DFT results

With DFT-PBE, we obtain for a free-standing 2D crystal of WReS4 (biaxial strain ε∥ = +1%) a work function of 4.3 eV.